First-principles data

formula  space group  case  theory  remark  result
α-cristobalite SiO2(101) with 4.9 Q3 silanols (single Si-OH) per nm²  -  reaction O-Mo(NMe2)3* → O-MoH(NMe2)2* + MeN=CH2 (β-hydride elimination; following O-H* + Mo(NMe2)4 → O-Mo(NMe2)3* + HNMe2; the grafted Mo is bonded to one O of the surface), 1.63 nm² supercell  ωB97M-V//r2SCAN+rVV10  not checked against measurements; a structure isn't fully relaxed  reaction energy (to the separated products) 2.06 eV; desorption energy of the gaseous product 1.04 eV
wurtzite GaN doped with 25% Sc on the cation sites  -  (0001) film, -3% biaxial strain, one Ga36Sc12N48 SQS  r2SCAN  not checked against measurements  electromechanical coupling kt² 1.2 %
Si(100)-(2×1), with one F on each dimer atom  -  etch step (*Si)2SiF2 + H2O(g) → (*Si)SiF2(OH) + *SiH (H2O breaking the Si-Si back bond; once the site has reacted with 1 F2), 1.18 nm² cell  r2SCAN+rVV10  not checked against measurements  adsorption energy before reaction (negative if bound) -0.56 eV; reaction energy (from the separated reactants to the product) -1.07 eV; reaction energy (from the separated reactants to the product, at the best site found) -1.12 eV
amorphous InGaZnO4 with a low mass density of 5.53 g cm⁻³  -  O atom (bonded to 3 In and 1 Ga; 2.68 Å from the defect) at an O vacancy (charge +2; the missing O was bonded to 2 In, 1 Ga and 1 Zn; nearest metals Ga at 2.2 Å, In at 2.3 Å, In at 2.6 Å, Zn at 3.7 Å and Zn at 3.7 Å)  r2SCAN  such values missed their lab check; a learned potential made the glass; includes a lasting rearrangement of the glass  quadrupole coupling C_Q of ¹⁷O -3.00 MHz; field-gradient asymmetry η 0.53
isolated neutral Be–Y diatomic system  -  lowest-lying state found, unrestricted orbitals  scalar-relativistic r2SCAN  -  expectation value of S² (0.1 Å apart) 8.75; expectation value of S² (0.125 Å apart) 8.75; expectation value of S² (0.15 Å apart) 8.75; expectation value of S² (0.2 Å apart) 8.75; expectation value of S² (0.25 Å apart) 8.75; expectation value of S² (0.3 Å apart) 0.76
AlCl3/Ge(100)-(2×1)-Cl (one Cl bonded to each dimer atom)  -  0.78 intact molecules per nm²  RPA+rSE@PBEsol//r2SCAN+rVV10  not checked against measurements; counts from the monomer, though the vapour can be largely dimers  adsorption energy (negative if bound) -1.00 eV
the gas-phase dissociation CFBrI2⁺ (rearranged) → CBrI2⁺ + F  -  -  ωB97M-V//ωB97X-D3(BJ)  not checked against measurements  dissociation energy at 0 K 2.64 eV
HCOOH on 1 ML OH-capped 4H-SiC(0001) (one OH atop each top Si)  -  1.02 intact molecules per nm²  RPBE-D3//r2SCAN+rVV10  not checked against measurements; an idealized termination  adsorption energy (negative if bound) -0.47 eV
β-Si3N4(0001) terminated with 6.0 NH2 and 6.0 NH groups per nm²  -  reaction N-AlMe2* + NH3 + NH3 → N-AlMe(NH2)* + CH4 + NH3 (co-reactant's ligand exchange; following N-H* + AlMe3 → N-AlMe2* + CH4; the grafted Al is bonded to one N and two NH2 of the surface), 1.50 nm² supercell  ωB97M-V//r2SCAN+rVV10  not checked against measurements  co-adsorption energy of both molecules before reaction (negative if bound) -0.72 eV; reaction energy (from the separated reactants to the separated products, at the best site found) -1.21 eV
the gas-phase ion-pair formation e⁻ + IrH(CO)4 → Ir(CO)4⁺ + H⁻ + e⁻  -  -  PBE0-D3(BJ)//ωB97X-D3(BJ)  not checked against measurements  thermochemical threshold energy at 0 K 9.41 eV
atomic Mo adsorbed on Mo(321)  -  -  rev-vdW-DF2  -  shortest bond from adsorbate Mo to surface Mo 2.39 Å
ordered Ga0.125Al0.875N  Cm, #8  substitutional Hf impurity at the Al site (HfAl), ordered alloy, Wyckoff position 4b, coordinated by 4 N at an average distance of 1.89 Å  HSE06  spin-orbit coupling matters here, and is left out; less sure for a partly filled d or f shell; a charge may not be stable; a lower state may be missing; the host's gap may be too narrow; this method missed its lab check  transition level above valence band (0/-2) 5.22 eV; transition level below conduction band (0/-2) 0.00 eV
*CH3C(O)2CHC(CH2)O → *CH3C(O)2CC(CH2)O + *H over Rh(211)  -  -  RPBE//rev-vdW-DF2  not checked against measurements  reaction energy (each species adsorbed separately) 0.01 eV
reaction TaH(Cp)* → TaH* + (Cp)* on Si-terminated TaSi2(10-12)  -  -  harmonic transition-state theory on rev-vdW-DF2  this method missed its lab check on barriers  log10 of the forward rate constant in s⁻¹ (200 °C) -17.0; log10 of the forward rate constant in s⁻¹ (300 °C) -11.7; log10 of the forward rate constant in s⁻¹ (400 °C) -8.0
amorphous In-Ga-Zn oxide (In:Ga:Zn = 3:1:2)  -  O atom (bonded to 2 In, 1 Ga and 1 Zn; 3.12 Å from the defect) at interstitial H (charge +1; as a hydroxyl; nearest metals In at 2.6 Å, In at 2.7 Å, Ga at 2.9 Å, In at 3.0 Å and Ga at 3.1 Å)  r2SCAN  such values missed their lab check; a learned potential made the glass  quadrupole coupling C_Q of ¹⁷O 1.53 MHz; field-gradient asymmetry η 0.56
isolated neutral O–Zr diatomic system  -  energetically lowest electronic state obtained  scalar-relativistic r2SCAN  -  highest occupied orbital energy (1 Å apart) -2.93 eV; highest occupied orbital energy (1.1 Å apart) -3.07 eV; highest occupied orbital energy (1.2 Å apart) -3.01 eV; highest occupied orbital energy (1.3 Å apart) -3.09 eV; highest occupied orbital energy (1.4 Å apart) -3.26 eV; highest occupied orbital energy (1.5 Å apart) -3.50 eV
wurtzite AlN doped with 25% Gd on the cation sites  -  stress-free, one Al36Gd12N48 SQS, most favourable unconstrained ferroelectric reversal path identified in a cell of 48 f.u.  r2SCAN  not checked against measurements  switching barrier 51.7 meV per formula unit
gas-phase dissociative ionization e⁻ + Mo(NMe2)2 → Mo(NMe2) + NMe2⁺ + 2 e⁻  -  -  ωB97M-V//ωB97X-D3(BJ)  not checked against measurements; a ground state's spin is unsure; the ion is taken intact, though it has a lower isomer  thermochemical threshold energy at 0 K 11.94 eV
the reaction Ni(tmeda)Cl2* → Ni(CH3N(CH2)CH2CH2N(CH3)CH3)Cl2* + H* on Ni/Si-terminated NiSi(111)  -  tmeda: tetramethylethylenediamine  harmonic transition-state theory on r2SCAN+rVV10//rev-vdW-DF2  the same calculation in rev-vdW-DF2 missed its lab check on barriers; may be bound too weakly, as this method favours another spin; it probably has a faster way to split  log10 of the forward rate constant in s⁻¹ (200 °C) -4.8; log10 of the forward rate constant in s⁻¹ (300 °C) -1.8; log10 of the forward rate constant in s⁻¹ (400 °C) 0.2; log10 of the backward rate constant in s⁻¹ (300 °C, per site at unit coverages) -15.5; log10 of the reaction probability per collision from the gas (300 °C) -0.4
bare (101) surface of anatase TiO2  -  surface O atom (bonded to 2 Ti, and to Mo of the adsorbate; 0.2 Å above the adsorbate-free surface's top heavy atom) beside the adsorbed product of the step MoO2Cl2 → MoO2Cl* + Cl*, at a coverage of 0.86/nm²  r2SCAN+rVV10  the product may have lower forms  shortest bond length O-Ti 2.08 Å; longest bond length O-Ti 2.24 Å; bond length O-Mo (to the adsorbate) 1.82 Å
monoclinic HfO2(-111) hydroxylated to 2.3 bridged and 2.3 terminal OH groups/nm²  -  surface O atom (bonded to Hf, and to Mo of the adsorbate; 0.7 Å above the adsorbate-free surface's top heavy atom) beside the adsorbed product of the step O-MoF5* + H2O → O-MoF4(OH)* + HF (earlier: MoF6 binds at O-H and loses F as HF), at a coverage of 0.76/nm²  r2SCAN on r2SCAN+rVV10 geometries  the product may have lower forms  Bader charge of O (ground state) -0.86 e
LaCu2Ge2  I4/mmm  r2SCAN structure  r2SCAN  -  product ρλ of resistivity and mean free path (constant mean free path, along a) 17.1 ×10⁻¹⁶ Ω m²; product ρλ of resistivity and mean free path (constant mean free path, along c) 13.3 ×10⁻¹⁶ Ω m²; product ρλ of resistivity and mean free path (constant mean free path, from the conductivity's mean over directions) 15.6 ×10⁻¹⁶ Ω m²
amorphous In-Ga-Zn-O (In:Ga:Zn = 5:1:3)  -  In atom (bonded to 6 O at 2.09 to 2.40 Å), no defects, quench #4  r2SCAN  such values missed their lab check, which had only other elements; a learned potential made the glass  quadrupole coupling C_Q of ¹¹⁵In -292 MHz; field-gradient asymmetry η 0.68
HfO2 (monoclinic, (010) orientation) between TiN(001) electrode layers  -  N atom (bonded to 5 Ti at 2.03 to 2.11 Å; in the electrode's outer plane) in a stack  r2SCAN ΔSCF  atoms' shifts narrowly missed their lab check; one small model of the interface; the stack has a lower, rebuilt form  core-level N 1s binding energy (from the Fermi level, calibrated to one measured line) 396.63 eV; core-level N 1s binding-energy shift (relative to the mean line inside the electrode) -0.40 eV